DFT results

formula, case, method, remark, l = 0 component of the spin population in the atom's PAW augmentation sphere [electrons], p-projected spin density integrated over the atomic PAW sphere [electrons]
amorphous InGaZnO4 of low density (4.75 g/cm³), "O atom (neighbours Ga at 1.83 Å (which has 4 O), Zn at 2.00 Å (3 O), In at 2.09 Å (4 O); 2.55 Å from the defect) at interstitial H (charge 0; as H on metal; nearest metals In at 1.8 Å, Ga at 3.0 Å, Ga at 3.6 Å, Zn at 3.6 Å and Zn at 4.3 Å)", LAK on r2SCAN geometries, a learned potential made the glass; the structure isn't a minimum in HSE06; this form is never the stable one in HSE06, 0.005, 0.185